Relaxed structures from a DFT study of chd adsorbed on Ir(111) precovered with 2.9 PF3 per nm²

They can include metastable forms and reference structures, such as a clean host or a free molecule. Learned potentials proposed many of the starting structures, and made any amorphous part.

A slab (C6F9H8Ir96P3), relaxed in rev-vdW-DF2 with the first 64 atoms held:
122
Lattice="10.9144 0 0 -5.4572 9.4522 0 0 0 27.5" pbc="T T F"
Ir 1.364 0.788 6
Ir 4.093 0.788 6
Ir 6.822 0.788 6
Ir 9.55 0.788 6
Ir 0 3.151 6
Ir 2.729 3.151 6
Ir 5.457 3.151 6
Ir 8.186 3.151 6
Ir -1.364 5.514 6
Ir 1.364 5.514 6
Ir 4.093 5.514 6
Ir 6.822 5.514 6
Ir -2.729 7.877 6
Ir 0 7.877 6
Ir 2.729 7.877 6
Ir 5.457 7.877 6
Ir 0 0 8.228
Ir 2.729 0 8.228
Ir 5.457 0 8.228
Ir 8.186 0 8.228
Ir -1.364 2.363 8.228
Ir 1.364 2.363 8.228
Ir 4.093 2.363 8.228
Ir 6.822 2.363 8.228
Ir -2.729 4.726 8.228
Ir 0 4.726 8.228
Ir 2.729 4.726 8.228
Ir 5.457 4.726 8.228
Ir -4.093 7.089 8.228
Ir -1.364 7.089 8.228
Ir 1.364 7.089 8.228
Ir 4.093 7.089 8.228
Ir 0 1.575 10.456
Ir 2.729 1.575 10.456
Ir 5.457 1.575 10.456
Ir 8.186 1.575 10.456
Ir -1.364 3.938 10.456
Ir 1.364 3.938 10.456
Ir 4.093 3.938 10.456
Ir 6.822 3.938 10.456
Ir -2.729 6.301 10.456
Ir 0 6.301 10.456
Ir 2.729 6.301 10.456
Ir 5.457 6.301 10.456
Ir -4.093 8.665 10.456
Ir -1.364 8.665 10.456
Ir 1.364 8.665 10.456
Ir 4.093 8.665 10.456
Ir 1.364 0.788 12.684
Ir 4.093 0.788 12.684
Ir 6.822 0.788 12.684
Ir 9.55 0.788 12.684
Ir 0 3.151 12.684
Ir 2.729 3.151 12.684
Ir 5.457 3.151 12.684
Ir 8.186 3.151 12.684
Ir -1.364 5.514 12.684
Ir 1.364 5.514 12.684
Ir 4.093 5.514 12.684
Ir 6.822 5.514 12.684
Ir -2.729 7.877 12.684
Ir 0 7.877 12.684
Ir 2.729 7.877 12.684
Ir 5.457 7.877 12.684
Ir 8.177 0.004 14.91
Ir -1.367 2.381 14.911
Ir 1.376 2.355 14.867
Ir 4.104 2.371 14.911
Ir 6.828 2.381 14.904
Ir -0.002 4.722 14.891
Ir 2.741 4.729 14.893
Ir 5.457 4.713 14.941
Ir 8.184 4.721 14.928
Ir -4.08 7.088 14.934
Ir -1.373 7.078 14.895
Ir 1.363 7.099 14.907
Ir 4.108 7.082 14.879
Ir -5.451 9.444 14.899
Ir -2.729 9.438 14.909
Ir 0.011 9.449 14.923
Ir 0.027 1.564 17.039
Ir 1.379 3.921 17.023
Ir 0.024 6.298 17.04
Ir 2.733 1.569 17.061
Ir 5.471 1.578 17.069
Ir 8.192 1.576 17.064
Ir 2.747 6.303 17.062
Ir 5.425 6.319 17.061
Ir -1.35 8.66 17.069
Ir 4.104 8.656 17.059
Ir -1.29 3.895 17.241
Ir 6.822 3.945 17.192
Ir -2.706 6.28 17.151
Ir 4.078 3.93 17.339
Ir -4.084 8.666 17.313
Ir 1.373 8.656 17.314
H 8.356 1.805 19.214
C 7.1 4.579 19.235
C -1.351 4.894 19.231
C -2.667 5.548 19.178
C -1.197 3.481 19.391
P 3.633 3.864 19.441
H -0.48 5.533 19.432
P -4.166 8.847 19.446
H 6.194 5.131 19.503
P 1.415 8.586 19.455
H -0.191 3.132 19.637
H -2.741 6.422 19.841
C 8.593 2.639 19.939
F 2.135 3.903 19.964
F 0.602 0.643 20.131
C 7.331 3.439 20.224
F 0.867 7.321 20.23
F 2.792 8.696 20.222
F 6.093 0.223 20.291
F 4.086 2.624 20.305
H 6.463 2.771 20.274
F 6.016 7.735 20.296
F -2.825 8.887 20.282
F 4.163 4.998 20.407
H 8.943 2.104 20.839
H 7.431 3.906 21.226

A slab (C6F9H8Ir96P3), relaxed in rev-vdW-DF2 with the first 64 atoms held:
122
Lattice="10.9144 0 0 -5.4572 9.4522 0 0 0 27.5" pbc="T T F"
Ir 1.364 0.788 6
Ir 4.093 0.788 6
Ir 6.822 0.788 6
Ir 9.55 0.788 6
Ir 0 3.151 6
Ir 2.729 3.151 6
Ir 5.457 3.151 6
Ir 8.186 3.151 6
Ir -1.364 5.514 6
Ir 1.364 5.514 6
Ir 4.093 5.514 6
Ir 6.822 5.514 6
Ir -2.729 7.877 6
Ir 0 7.877 6
Ir 2.729 7.877 6
Ir 5.457 7.877 6
Ir 0 0 8.228
Ir 2.729 0 8.228
Ir 5.457 0 8.228
Ir 8.186 0 8.228
Ir -1.364 2.363 8.228
Ir 1.364 2.363 8.228
Ir 4.093 2.363 8.228
Ir 6.822 2.363 8.228
Ir -2.729 4.726 8.228
Ir 0 4.726 8.228
Ir 2.729 4.726 8.228
Ir 5.457 4.726 8.228
Ir -4.093 7.089 8.228
Ir -1.364 7.089 8.228
Ir 1.364 7.089 8.228
Ir 4.093 7.089 8.228
Ir 0 1.575 10.456
Ir 2.729 1.575 10.456
Ir 5.457 1.575 10.456
Ir 8.186 1.575 10.456
Ir -1.364 3.938 10.456
Ir 1.364 3.938 10.456
Ir 4.093 3.938 10.456
Ir 6.822 3.938 10.456
Ir -2.729 6.301 10.456
Ir 0 6.301 10.456
Ir 2.729 6.301 10.456
Ir 5.457 6.301 10.456
Ir -4.093 8.665 10.456
Ir -1.364 8.665 10.456
Ir 1.364 8.665 10.456
Ir 4.093 8.665 10.456
Ir 1.364 0.788 12.684
Ir 4.093 0.788 12.684
Ir 6.822 0.788 12.684
Ir 9.55 0.788 12.684
Ir 0 3.151 12.684
Ir 2.729 3.151 12.684
Ir 5.457 3.151 12.684
Ir 8.186 3.151 12.684
Ir -1.364 5.514 12.684
Ir 1.364 5.514 12.684
Ir 4.093 5.514 12.684
Ir 6.822 5.514 12.684
Ir -2.729 7.877 12.684
Ir 0 7.877 12.684
Ir 2.729 7.877 12.684
Ir 5.457 7.877 12.684
Ir 0.009 0 14.892
Ir 8.18 0.001 14.894
Ir -1.353 2.373 14.908
Ir 1.383 2.355 14.894
Ir 4.09 2.361 14.936
Ir 6.817 2.356 14.874
Ir -2.712 4.731 14.912
Ir -0.002 4.723 14.924
Ir 2.735 4.713 14.907
Ir 5.457 4.714 14.898
Ir -4.08 7.107 14.912
Ir -1.353 7.106 14.901
Ir 1.364 7.098 14.911
Ir 4.093 7.081 14.866
Ir -2.718 9.447 14.93
Ir 0.007 9.438 14.938
Ir -0.004 1.564 17.039
Ir 5.449 6.294 17.039
Ir 4.107 8.645 17.023
Ir 5.509 1.585 17.057
Ir 8.187 1.584 17.064
Ir 1.377 3.933 17.068
Ir 6.839 3.928 17.06
Ir -2.714 6.296 17.061
Ir 0.007 6.309 17.07
Ir 2.748 6.289 17.061
Ir 2.725 1.558 17.156
Ir -4.139 8.624 17.244
Ir -1.341 8.667 17.195
Ir -1.346 3.927 17.316
Ir 4.112 3.937 17.31
Ir 1.409 8.657 17.334
C 1.38 0.166 19.238
C 2.697 0.822 19.181
H -2.859 6.53 19.215
C -1.612 9.306 19.236
H 0.51 0.802 19.444
P 4.194 4.119 19.444
C -4.223 8.204 19.392
P 1.856 8.594 19.435
H 4.752 0.409 19.501
P -1.374 3.863 19.457
H 5.687 7.849 19.636
H 2.77 1.695 19.844
C -3.098 7.363 19.939
F 3.355 8.635 19.955
F 4.878 5.37 20.127
F -0.811 2.603 20.231
F 8.168 3.963 20.233
C -1.838 8.165 20.224
F 4.934 3.011 20.292
F 2.854 4.151 20.281
F -0.597 4.959 20.285
F 1.406 7.354 20.302
H -0.967 7.5 20.273
F 6.784 0.276 20.403
H -3.447 6.828 20.84
H -1.938 8.631 21.227

A slab (C6F9H8Ir96P3), relaxed in rev-vdW-DF2 with the first 64 atoms held:
122
Lattice="10.9144 0 0 -5.4572 9.4522 0 0 0 27.5" pbc="T T F"
Ir 1.364 0.788 6
Ir 4.093 0.788 6
Ir 6.822 0.788 6
Ir 9.55 0.788 6
Ir 0 3.151 6
Ir 2.729 3.151 6
Ir 5.457 3.151 6
Ir 8.186 3.151 6
Ir -1.364 5.514 6
Ir 1.364 5.514 6
Ir 4.093 5.514 6
Ir 6.822 5.514 6
Ir -2.729 7.877 6
Ir 0 7.877 6
Ir 2.729 7.877 6
Ir 5.457 7.877 6
Ir 0 0 8.228
Ir 2.729 0 8.228
Ir 5.457 0 8.228
Ir 8.186 0 8.228
Ir -1.364 2.363 8.228
Ir 1.364 2.363 8.228
Ir 4.093 2.363 8.228
Ir 6.822 2.363 8.228
Ir -2.729 4.726 8.228
Ir 0 4.726 8.228
Ir 2.729 4.726 8.228
Ir 5.457 4.726 8.228
Ir -4.093 7.089 8.228
Ir -1.364 7.089 8.228
Ir 1.364 7.089 8.228
Ir 4.093 7.089 8.228
Ir 0 1.575 10.456
Ir 2.729 1.575 10.456
Ir 5.457 1.575 10.456
Ir 8.186 1.575 10.456
Ir -1.364 3.938 10.456
Ir 1.364 3.938 10.456
Ir 4.093 3.938 10.456
Ir 6.822 3.938 10.456
Ir -2.729 6.301 10.456
Ir 0 6.301 10.456
Ir 2.729 6.301 10.456
Ir 5.457 6.301 10.456
Ir -4.093 8.665 10.456
Ir -1.364 8.665 10.456
Ir 1.364 8.665 10.456
Ir 4.093 8.665 10.456
Ir 1.364 0.788 12.684
Ir 4.093 0.788 12.684
Ir 6.822 0.788 12.684
Ir 9.55 0.788 12.684
Ir 0 3.151 12.684
Ir 2.729 3.151 12.684
Ir 5.457 3.151 12.684
Ir 8.186 3.151 12.684
Ir -1.364 5.514 12.684
Ir 1.364 5.514 12.684
Ir 4.093 5.514 12.684
Ir 6.822 5.514 12.684
Ir -2.729 7.877 12.684
Ir 0 7.877 12.684
Ir 2.729 7.877 12.684
Ir 5.457 7.877 12.684
Ir 0.001 0.005 14.92
Ir 6.824 2.349 14.894
Ir 1.356 2.356 14.898
Ir 4.096 2.352 14.887
Ir 9.554 2.352 14.916
Ir -2.72 4.736 14.904
Ir 0.001 4.741 14.88
Ir 2.726 4.727 14.893
Ir 5.464 4.731 14.869
Ir -4.08 7.088 14.903
Ir -1.359 7.092 14.935
Ir 1.383 7.091 14.947
Ir 4.083 7.085 14.91
Ir -2.712 9.436 14.893
Ir 0.01 9.439 14.924
Ir 2.715 9.432 14.918
Ir 2.72 1.59 17.029
Ir 4.123 3.924 17.028
Ir 6.815 3.927 17.047
Ir 5.434 1.611 17.145
Ir 8.185 1.584 17.059
Ir -1.348 3.939 17.066
Ir 1.354 3.933 17.064
Ir 0.018 6.259 17.063
Ir 5.478 6.287 17.06
Ir 4.116 8.648 17.065
Ir -4.081 8.657 17.063
Ir -1.372 8.71 17.16
Ir 0.009 1.569 17.309
Ir -2.724 6.284 17.311
Ir 2.763 6.254 17.329
Ir 1.403 8.67 17.281
C 4.883 1.259 19.18
H 7.895 1.632 19.191
C -0.826 9.228 19.184
C 0.406 8.433 19.296
P 0.106 1.561 19.45
H 3.948 1.805 19.382
P 3.047 5.832 19.421
P -2.883 6.184 19.446
C 1.691 9.039 19.435
H 0.29 7.378 19.55
H 2.505 8.394 19.764
H -1.655 8.894 19.826
C 7.293 1.013 19.92
F 3.604 4.438 19.929
H 6.071 2.794 20.149
F 7.235 5.013 20.145
F 1.499 1.631 20.192
C 5.957 1.702 20.164
F -3.548 7.374 20.246
F 10.435 0.332 20.252
F -0.614 2.699 20.275
F -1.572 6.069 20.323
F 4.029 6.73 20.278
F 1.813 5.882 20.412
H 7.913 1.014 20.832
H 5.602 1.428 21.179

A slab (C6F9H8Ir96P3), relaxed in rev-vdW-DF2 with the first 64 atoms held:
122
Lattice="10.9144 0 0 -5.4572 9.4522 0 0 0 27.5" pbc="T T F"
Ir 1.364 0.788 6
Ir 4.093 0.788 6
Ir 6.822 0.788 6
Ir 9.55 0.788 6
Ir 0 3.151 6
Ir 2.729 3.151 6
Ir 5.457 3.151 6
Ir 8.186 3.151 6
Ir -1.364 5.514 6
Ir 1.364 5.514 6
Ir 4.093 5.514 6
Ir 6.822 5.514 6
Ir -2.729 7.877 6
Ir 0 7.877 6
Ir 2.729 7.877 6
Ir 5.457 7.877 6
Ir 0 0 8.228
Ir 2.729 0 8.228
Ir 5.457 0 8.228
Ir 8.186 0 8.228
Ir -1.364 2.363 8.228
Ir 1.364 2.363 8.228
Ir 4.093 2.363 8.228
Ir 6.822 2.363 8.228
Ir -2.729 4.726 8.228
Ir 0 4.726 8.228
Ir 2.729 4.726 8.228
Ir 5.457 4.726 8.228
Ir -4.093 7.089 8.228
Ir -1.364 7.089 8.228
Ir 1.364 7.089 8.228
Ir 4.093 7.089 8.228
Ir 0 1.575 10.456
Ir 2.729 1.575 10.456
Ir 5.457 1.575 10.456
Ir 8.186 1.575 10.456
Ir -1.364 3.938 10.456
Ir 1.364 3.938 10.456
Ir 4.093 3.938 10.456
Ir 6.822 3.938 10.456
Ir -2.729 6.301 10.456
Ir 0 6.301 10.456
Ir 2.729 6.301 10.456
Ir 5.457 6.301 10.456
Ir -4.093 8.665 10.456
Ir -1.364 8.665 10.456
Ir 1.364 8.665 10.456
Ir 4.093 8.665 10.456
Ir 1.364 0.788 12.684
Ir 4.093 0.788 12.684
Ir 6.822 0.788 12.684
Ir 9.55 0.788 12.684
Ir 0 3.151 12.684
Ir 2.729 3.151 12.684
Ir 5.457 3.151 12.684
Ir 8.186 3.151 12.684
Ir -1.364 5.514 12.684
Ir 1.364 5.514 12.684
Ir 4.093 5.514 12.684
Ir 6.822 5.514 12.684
Ir -2.729 7.877 12.684
Ir 0 7.877 12.684
Ir 2.729 7.877 12.684
Ir 5.457 7.877 12.684
Ir 2.737 0.004 14.894
Ir 5.468 0.013 14.892
Ir 8.183 0.007 14.909
Ir 1.387 2.36 14.912
Ir 4.098 2.366 14.93
Ir 6.821 2.352 14.931
Ir 9.545 2.36 14.899
Ir 0.016 4.731 14.912
Ir 2.751 4.716 14.903
Ir 5.455 4.734 14.945
Ir 8.183 4.715 14.874
Ir -1.347 7.088 14.907
Ir 1.365 7.081 14.923
Ir 4.101 7.078 14.908
Ir 6.823 7.075 14.894
Ir 5.457 9.446 14.865
Ir 0.003 1.555 17.037
Ir -1.359 8.643 17.037
Ir -4.097 8.665 17.026
Ir -1.357 3.939 17.061
Ir 1.381 3.929 17.064
Ir 6.872 3.951 17.057
Ir -2.707 6.281 17.063
Ir 2.753 6.288 17.069
Ir 1.374 8.658 17.068
Ir 4.108 8.659 17.061
Ir 2.683 1.533 17.247
Ir 5.451 1.565 17.156
Ir 4.115 3.938 17.194
Ir 8.211 1.568 17.309
Ir 0.014 6.298 17.317
Ir 5.488 6.315 17.338
C 3.577 1.089 19.234
C 4.804 1.899 19.182
C 4.542 3.379 19.235
H 1.507 3.684 19.225
H 3.693 0.016 19.436
P 8.408 1.546 19.443
C 2.279 1.667 19.395
P 5.649 6.74 19.439
H 5.475 3.887 19.499
P -0.059 6.305 19.458
H 1.471 0.974 19.64
H 5.596 1.527 19.847
C 2.115 3.062 19.945
F -4.478 8.016 19.961
F 9.835 1.519 20.126
C 3.441 3.754 20.224
F -0.657 5.063 20.23
F -0.87 7.419 20.234
F 7.773 0.364 20.277
F 7.813 2.736 20.295
H 3.298 4.841 20.271
F 1.278 6.43 20.288
F 4.349 6.973 20.304
F 6.363 5.714 20.409
H 1.483 3.025 20.85
H 3.797 3.437 21.226

A slab (C6F9H8Ir96P3), relaxed in rev-vdW-DF2 with the first 64 atoms held:
122
Lattice="10.9144 0 0 -5.4572 9.4522 0 0 0 27.5" pbc="T T F"
Ir 1.364 0.788 6
Ir 4.093 0.788 6
Ir 6.822 0.788 6
Ir 9.55 0.788 6
Ir 0 3.151 6
Ir 2.729 3.151 6
Ir 5.457 3.151 6
Ir 8.186 3.151 6
Ir -1.364 5.514 6
Ir 1.364 5.514 6
Ir 4.093 5.514 6
Ir 6.822 5.514 6
Ir -2.729 7.877 6
Ir 0 7.877 6
Ir 2.729 7.877 6
Ir 5.457 7.877 6
Ir 0 0 8.228
Ir 2.729 0 8.228
Ir 5.457 0 8.228
Ir 8.186 0 8.228
Ir -1.364 2.363 8.228
Ir 1.364 2.363 8.228
Ir 4.093 2.363 8.228
Ir 6.822 2.363 8.228
Ir -2.729 4.726 8.228
Ir 0 4.726 8.228
Ir 2.729 4.726 8.228
Ir 5.457 4.726 8.228
Ir -4.093 7.089 8.228
Ir -1.364 7.089 8.228
Ir 1.364 7.089 8.228
Ir 4.093 7.089 8.228
Ir 0 1.575 10.456
Ir 2.729 1.575 10.456
Ir 5.457 1.575 10.456
Ir 8.186 1.575 10.456
Ir -1.364 3.938 10.456
Ir 1.364 3.938 10.456
Ir 4.093 3.938 10.456
Ir 6.822 3.938 10.456
Ir -2.729 6.301 10.456
Ir 0 6.301 10.456
Ir 2.729 6.301 10.456
Ir 5.457 6.301 10.456
Ir -4.093 8.665 10.456
Ir -1.364 8.665 10.456
Ir 1.364 8.665 10.456
Ir 4.093 8.665 10.456
Ir 1.364 0.788 12.684
Ir 4.093 0.788 12.684
Ir 6.822 0.788 12.684
Ir 9.55 0.788 12.684
Ir 0 3.151 12.684
Ir 2.729 3.151 12.684
Ir 5.457 3.151 12.684
Ir 8.186 3.151 12.684
Ir -1.364 5.514 12.684
Ir 1.364 5.514 12.684
Ir 4.093 5.514 12.684
Ir 6.822 5.514 12.684
Ir -2.729 7.877 12.684
Ir 0 7.877 12.684
Ir 2.729 7.877 12.684
Ir 5.457 7.877 12.684
Ir 0.013 0.008 14.902
Ir 6.823 2.348 14.897
Ir -1.347 2.352 14.927
Ir 1.354 2.375 14.938
Ir 4.089 2.352 14.891
Ir -2.712 4.729 14.912
Ir 0.008 4.726 14.909
Ir 2.72 4.712 14.893
Ir 5.467 4.719 14.875
Ir -4.069 7.087 14.896
Ir -1.367 7.087 14.93
Ir 1.357 7.095 14.901
Ir 4.098 7.09 14.878
Ir -2.716 9.449 14.897
Ir 0.004 9.447 14.921
Ir 2.709 9.445 14.91
Ir 2.735 1.581 17.043
Ir 6.809 3.92 17.049
Ir 2.774 6.31 17.034
Ir 4.11 8.623 17.04
Ir 8.181 1.583 17.062
Ir -1.359 3.926 17.077
Ir 4.126 3.95 17.056
Ir 0.018 6.29 17.053
Ir 5.45 6.287 17.051
Ir -4.076 8.642 17.058
Ir 5.437 1.609 17.171
Ir -1.368 8.701 17.151
Ir -0.001 1.535 17.317
Ir 1.391 3.966 17.324
Ir -2.733 6.281 17.314
Ir 1.413 8.649 17.262
C 4.934 1.189 19.207
H 7.956 1.467 19.226
C -0.808 9.164 19.179
C 0.403 8.336 19.271
P 0.076 1.038 19.411
H 4.012 1.745 19.437
P 1.612 4.38 19.424
P -2.984 6.115 19.442
C 1.709 8.892 19.425
H 0.26 7.275 19.497
H 2.494 8.19 19.716
H -1.643 8.837 19.813
C 7.341 0.85 19.945
F 2.466 5.617 19.938
F 4.758 9.233 19.984
F 1.452 0.724 20.122
F 7.613 4.715 20.1
C 6.023 1.57 20.2
H 6.171 2.659 20.217
F 6.802 6.942 20.172
F 0.339 4.686 20.305
F 2.281 3.316 20.382
F -1.808 6.507 20.423
F -0.47 2.07 20.477
H 7.955 0.821 20.86
H 5.654 1.281 21.207

A slab (F9Ir96P3), relaxed in rev-vdW-DF2 with the first 64 atoms held:
108
Lattice="10.9144 0 0 -5.4572 9.4522 0 0 0 27.5" pbc="T T F"
Ir 1.364 0.788 6
Ir 4.093 0.788 6
Ir 6.822 0.788 6
Ir 9.55 0.788 6
Ir 0 3.151 6
Ir 2.729 3.151 6
Ir 5.457 3.151 6
Ir 8.186 3.151 6
Ir -1.364 5.514 6
Ir 1.364 5.514 6
Ir 4.093 5.514 6
Ir 6.822 5.514 6
Ir -2.729 7.877 6
Ir 0 7.877 6
Ir 2.729 7.877 6
Ir 5.457 7.877 6
Ir 0 0 8.228
Ir 2.729 0 8.228
Ir 5.457 0 8.228
Ir 8.186 0 8.228
Ir -1.364 2.363 8.228
Ir 1.364 2.363 8.228
Ir 4.093 2.363 8.228
Ir 6.822 2.363 8.228
Ir -2.729 4.726 8.228
Ir 0 4.726 8.228
Ir 2.729 4.726 8.228
Ir 5.457 4.726 8.228
Ir -4.093 7.089 8.228
Ir -1.364 7.089 8.228
Ir 1.364 7.089 8.228
Ir 4.093 7.089 8.228
Ir 0 1.575 10.456
Ir 2.729 1.575 10.456
Ir 5.457 1.575 10.456
Ir 8.186 1.575 10.456
Ir -1.364 3.938 10.456
Ir 1.364 3.938 10.456
Ir 4.093 3.938 10.456
Ir 6.822 3.938 10.456
Ir -2.729 6.301 10.456
Ir 0 6.301 10.456
Ir 2.729 6.301 10.456
Ir 5.457 6.301 10.456
Ir -4.093 8.665 10.456
Ir -1.364 8.665 10.456
Ir 1.364 8.665 10.456
Ir 4.093 8.665 10.456
Ir 1.364 0.788 12.684
Ir 4.093 0.788 12.684
Ir 6.822 0.788 12.684
Ir 9.55 0.788 12.684
Ir 0 3.151 12.684
Ir 2.729 3.151 12.684
Ir 5.457 3.151 12.684
Ir 8.186 3.151 12.684
Ir -1.364 5.514 12.684
Ir 1.364 5.514 12.684
Ir 4.093 5.514 12.684
Ir 6.822 5.514 12.684
Ir -2.729 7.877 12.684
Ir 0 7.877 12.684
Ir 2.729 7.877 12.684
Ir 5.457 7.877 12.684
Ir 9.554 2.349 14.896
Ir 1.378 2.356 14.888
Ir 4.097 2.368 14.916
Ir 6.819 2.356 14.887
Ir 0.013 4.73 14.896
Ir 2.743 4.723 14.912
Ir 5.45 4.72 14.912
Ir 8.181 4.729 14.899
Ir -4.09 7.098 14.913
Ir -1.359 7.095 14.887
Ir 1.373 7.101 14.914
Ir 4.099 7.085 14.887
Ir -5.446 9.44 14.912
Ir -2.73 9.446 14.916
Ir 0.009 9.447 14.916
Ir 2.723 9.44 14.914
Ir 0.002 1.591 17.068
Ir 2.725 1.575 17.068
Ir 5.478 1.573 17.068
Ir 8.2 1.591 17.074
Ir -1.348 3.929 17.075
Ir 1.354 3.929 17.073
Ir 6.862 3.93 17.069
Ir -2.702 6.273 17.073
Ir -0.006 6.28 17.069
Ir 2.746 6.297 17.069
Ir 5.46 6.297 17.071
Ir -1.346 8.648 17.068
Ir 4.112 8.651 17.069
Ir 4.106 3.93 17.303
Ir -4.077 8.655 17.304
Ir 1.381 8.657 17.303
P 4.103 3.927 19.458
P -4.071 8.655 19.458
P 1.382 8.658 19.458
F 0.691 0.379 20.231
F 6.142 0.386 20.227
F 3.457 2.715 20.222
F 5.471 3.974 20.228
F 3.375 5.089 20.227
F 0.714 7.464 20.228
F 6.176 7.457 20.226
F -2.696 8.669 20.221
F 2.756 8.676 20.223
